| crystal | system | theory | remark | result |
|---|---|---|---|---|
| chlorine atom replacing aluminum at the Σ3 [1-10](111) symmetric tilt grain boundary in RhAl of CsCl type | one solute atom per 0.61 nm² | r2SCAN | not checked against measurements; the fracture surfaces are metastable | Rice-Wang change in the work of separation per solute atom (negative if embrittling) (solute at its most stable site on either fracture surface) -3.60 eV; change in the work of separation per area (solute at its most stable site on either fracture surface) -0.94 J/m²; free-surface segregation energy from a substitutional site in bulk RhAl (negative if bound) (solute at its most stable site on either fracture surface) -5.30 eV |
| β-Si3N4(0001) with 6.0 NH2 and 6.0 NH per nm² | C atom (in C5H15N2Si; bonded to 3 H and Si) of the adsorbed product of the step N-H* + SiMe2(NMe2)2 → N-SiMe(NMe2)2* + CH4, coverage 0.67 per nm² | HSE06 ΔSCF on r2SCAN+rVV10 geometries | its lab check passed, but had no case like this; the product may have lower forms | core-level C 1s binding energy (from the vacuum level of the adsorbate-free surface, calibrated to one measured line) 288.23 eV |
| fragmentation of a free RhF molecule into atomic rhodium and the F⁻ anion upon electron capture | - | r2SCAN-D4//ωB97X-D3(BJ) | not checked against measurements; an electronic state is unsure; a ground state's spin is unsure; an atom's spin-orbit lowering may be too small | thermochemical threshold energy at 0 K 0.75 eV |
| the gas-phase ligand exchange BCl3 + AlI3 → BCl2I + AlClI2 | - | r2SCAN-D4//ωB97X-D3(BJ) | not checked against measurements | reaction enthalpy at 298 K 16.7 kJ/mol |
| WO3(001) (monoclinic phase, bare surface) | etch step HF(g) → F (on 1 W) + H (on 1 O) (HF splitting its H-F bond, starting over W and O), 1.08 nm² cell | transition-state theory on rev-vdW-DF2//r2SCAN+rVV10 | not checked against measurements | log10 of the rate of crossing the barrier in s⁻¹ (from the gas at 1 Torr, per free site, 250 °C) 3.3; log10 of the rate of crossing the barrier in s⁻¹ (from the gas at 1 Torr, per free site, 600 °C) 2.9; log10 of the rate constant of crossing the barrier in s⁻¹ (from the adsorbed state, 25 °C) 3.7; log10 of the rate constant of crossing the barrier in s⁻¹ (from the adsorbed state, 250 °C) 7.6; log10 of the rate constant of crossing the barrier in s⁻¹ (from the adsorbed state, 600 °C) 9.8 |
| isolated system of one neutral hydrogen atom and one neutral lead atom | lowest electronic state found, spin-unrestricted | scalar-relativistic LDA | unlike r2SCAN's | net number of unpaired spins (0.8 Å apart) 1 |
| clean Ru(0001) | reaction HfI4 → HfI3* + I* at a full inhibitor layer of ethanol (bound by EtOH → C2H5O* + ½ H2; 5.7 per nm²), 1.57 nm² cell | optB88-vdW//r2SCAN+rVV10 | not checked against measurements; a product has no bond to the surface, and might desorb; includes a rearrangement of the surface; other bonds change too; the inhibitors move aside, over an unknown barrier | reaction energy (from the separated reactants to the adsorbed products) -3.60 eV |
| zinc-blende Ge0.5Si0.5 | tungsten substituting for silicon, ordered model, neutral, 2 unpaired electrons, 1e20 defects/cm³ | PBEsol (partly with r2SCAN force constants) + T-matrix and Boltzmann transport | the same calculation in r2SCAN missed its lab check; leaves out scattering by the defect's spin or reorientation; from a small supercell, whose images affect the defect strongly; the real, disordered material conducts heat much less well | mean phonon-defect scattering rate from the force-constant change alone (0.5 THz) 0.030 ns⁻¹; mean phonon-defect scattering rate from the force-constant change alone (1 THz) 0.55 ns⁻¹; mean phonon-defect scattering rate from the force-constant change alone (1.5 THz) 3.8 ns⁻¹; mean phonon-defect scattering rate from the force-constant change alone (2 THz) 39 ns⁻¹; mean phonon-defect scattering rate from the force-constant change alone (3 THz) 88 ns⁻¹; mean phonon-defect scattering rate from the force-constant change alone (4 THz) 67 ns⁻¹ |
| hydrogen at the [1-10] tilt Σ11 (113) symmetric coincidence-site-lattice grain boundary in FCC Rh | one solute atom per 0.84 nm² | r2SCAN | this method missed its lab check | segregation energy from an interstitial site in bulk Rh (negative if bound) (most stable site) -0.17 eV |
| H/Si(001)-(2×1) (fully covered apart from the reacting sites) | band of the umbrella of SiH3 bonded to Si (mixed with the umbrella of SiH3 bonded to Ge; one mode per cell) at the reacting site after the step Si2H6(g) → SiH3* + SiH3* (at neighbouring atoms of two dimers in one row (bare Si and bare Ge)), 2.4 nm² cell | r2SCAN+rVV10 | the product may have lower forms | harmonic wavenumber 868 cm-1; harmonic wavenumber with D in place of H 643 cm-1 |
| 5-layer stack of WSe2 in AbA BcB CbC BcB CbC stacking | sites lettered from the bottom, anions in capitals | LDA | not checked against measurements | valence band maximum relative to the vacuum above -5.072 eV; conduction band minimum relative to the vacuum above -4.127 eV |
| hydrolytic cleavage in water of the silicon–bromine bond on a halogen-etched silicon surface modeled as a SiH2(SiH3)–Br cluster | 3 further explicit waters, in pure water, associative path | ωB97M-V/SMD//B3LYP-D4 | this method missed its lab check; the change with temperature is unreliable; rough, as its top isn't a saddle | Gibbs energy barrier at 80 °C (largest rise from the reactants or any minimum reached first) 32.1 kJ/mol; log10 of the Eyring rate per bond in s⁻¹ (80 °C, in pure water) 8.1; Gibbs energy barrier at 160 °C (largest rise from the reactants or any minimum reached first) 43.1 kJ/mol; log10 of the Eyring rate per bond in s⁻¹ (160 °C, in pure water) 7.8 |
| Cl-decorated O vacancy near the interface of amorphous HfO2 on amorphous In2O3 | 5.4 Å into the amorphous HfO2 from interface 1 | r2SCAN | one site in one model; shallow levels aren't counted | stable charge across the gap of amorphous In2O3 1 e |
| isolated system of one neutral neon atom and one neutral gallium atom | lowest electronic state found, relative to the separate atoms | scalar-relativistic CCSD(T) | not checked against measurements | interaction energy (0.45 Å apart) 843.0 eV; interaction energy (0.5 Å apart) 619.1 eV; interaction energy (0.6 Å apart) 355.3 eV; interaction energy (0.8 Å apart) 135.1 eV; interaction energy (0.9 Å apart) 81.37 eV; interaction energy (1 Å apart) 48.97 eV |
| O-site N dopant in amorphous InGaZnO (In/Ga/Zn = 1/3/2) | at an O site originally bonded to Ga at 1.82 Å, Zn at 1.99 Å, Zn at 2.00 Å, Zn at 2.02 Å, Fermi level at the conduction band minimum, against ½N2 and ½O2 | DD-PBE0 | a learned potential made the glass; not checked against measurements, and a related check on crystals missed; one site in one model | formation energy (charge +1) 6.66 eV; formation energy (charge -1) 3.21 eV |
| gaseous TaHF3 | name: trifluorohydridotantalum | ωB97M-V//ωB97X-D3(BJ) | not checked against measurements | vertical ionization energy 8.56 eV; adiabatic ionization energy 7.68 eV; vertical electron affinity 0.49 eV; adiabatic electron affinity 1.24 eV; anion vertical detachment energy 2.07 eV |